the gas-phase dissociative electron attachment e⁻ + AlCl2(SH) → AlCl(SH)⁻ + Cl; PBE0-D3(BJ)//ωB97X-D3(BJ) (remark: not checked against measurements); thermochemical threshold energy at 0 K: 2.81 eV
the midpoint of the slip by 1/6[11-2] on (111) in a random fcc Al0.917Si0.083 alloy, without segregation; RPBE on r2SCAN geometries (remark: not checked against measurements); generalized stacking fault energy: 120 mJ/m²